First-principles data

Within rev-vdW-DF2, the band of the O-H stretch of weakly hydrogen-bonded OH bonded to Si (one mode per cell) at the reacting site after the step O-HfCl3* + glycol → O-HfCl2(OCH2CH2OH)* + HCl (earlier: HfCl4 binds at O-H and loses Cl as HCl) on α-cristobalite SiO2(101) with 4.9 single silanols per nm² (1.6 nm² cell) (remark: the product may have lower forms) is found to have a mean length of the stretching bonds of 0.977 Å.
The band of the symmetric C-H stretch of CH3 bonded to N (2 modes per cell) at the reacting site after the step Si-H* + Mo(NtBu)2(NMe2)2 → Si-Mo(NtBu)2(NMe2)* + HNMe2 on hydrogen-terminated silicon (100)-(2×1) with one hydrogen atom at each end of every dimer (slab model with a cell area of 1.2 nm²) was studied in rev-vdW-DF2 (remark: the product may have lower forms), where its mean length of the stretching bonds equals 1.108 Å.
The band of the C-C stretch of CH3 bonded to C (mixed with the O-C stretch of CH bonded to two C and O; the lower in wavenumber of 2 such; one mode per cell) at the reacting site before the step O-AlMe(OiPr)* + H2O → O-Al(OH)(OiPr)* + CH4 (earlier: AlMe2(OiPr) monomer binds at O-H and loses Me as CH4) on a-InGaZnO₄ with 6.9 surface OH sites per nm² (slab model with a cell area of 1.2 nm²) was studied in PBEsol (remark: one small patch, and a learned potential made the glass), where its mean length of the stretching bonds equals 1.515 Å.
The band of the Si-N stretch of NH2 bonded to Si (mixed with the rock of CH3 bonded to Si; one mode per cell) at the reacting site after the step N-H* + SiMe3Cl → N-SiMe3* + HCl on β-Si₃N₄(0001) (NH₂: 6.0 nm⁻², NH: 6.0 nm⁻²) (slab model with a cell area of 1.5 nm²) was studied in PBEsol (remark: the product may have lower forms), where its mean length of the stretching bonds equals 1.726 Å.
Within rev-vdW-DF2, the band of the antisymmetric In-C stretch of CH3 bonded to In (one mode per cell) at the reacting site after the step InMe3 → InMe2* + Me* on clean Ru(0001) (slab model with a cell area of 1.0 nm²) (remark: the product may have lower forms) is found to have a mean length of the stretching bonds of 2.206 Å.
The band of the Ge-O stretch of OH bonded to Ge (2 modes per cell) at the reacting site after the step O-H* + HfCl4 → O-HfCl3* + HCl on Ge(100)-2×1 saturated with one OH and one H per dimer (OH groups aligned on one side of the row) (slab model with a cell area of 1.3 nm²) was studied in rev-vdW-DF2 (remark: the product may have lower forms), where its mean length of the stretching bonds equals 1.840 Å.
The band of the C-C stretch of CH2 bonded to two C (mixed with the bend of CH bonded to two C and Ru; one mode per cell) at the reacting site after the step Ru(chd)(CO)3 → Ru(chd)(CO)2* + CO (chd = 1,3-cyclohexadiene) on α-Al₂O₃(0001) (hydroxylated, bridging OH: 15.3 nm⁻²) (slab model with a cell area of 1.4 nm²) was studied in rev-vdW-DF2 (remark: the product may have lower forms), where its mean length of the stretching bonds equals 1.521 Å.
The band of the N-H stretch of weakly hydrogen-bonded NH bonded to three Al (the higher in wavenumber of 2 such; one mode per cell) at the reacting site after the step O-H* + MoO2Cl2 → O-MoO2Cl* + HCl on AlN(10-10), with one OH on each top Al and one H on each top N (0.9 nm² cell) was studied in rev-vdW-DF2 (remark: the product may have lower forms), where its mean length of the stretching bonds equals 1.034 Å.
The band of the Mo-C stretch of CH3 bonded to Mo and Si (mixed with the skeletal bend at Si bonded to three C and three Mo; one mode per cell) at the reacting site before the step F* + SiMe3* → SiMe3F (earlier: SiMe3F dissociates at its bond to F) on clean Mo(110) (slab model with a cell area of 1.1 nm²) was studied in r2SCAN+rVV10, where its mean length of the stretching bonds equals 2.627 Å, its Cartesian force constant between the bond's two atoms (along the bond) equals 1.5 eV/Å² and its share of the named motion in the band equals 37 %.
The band of the Ti-O stretch of O bonded to Hf and Ti (mixed with the bend of OH bonded to two Hf; one mode per cell) at the reacting site after the step O-H* + TiCl4 → O-TiCl3* + HCl on hydroxylated monoclinic HfO2(-111), with 2.3 terminal OH and 2.3 bridging OH per nm² (1.3 nm² cell) was studied in rev-vdW-DF2 (remark: the product may have lower forms), where its mean length of the stretching bonds equals 1.742 Å.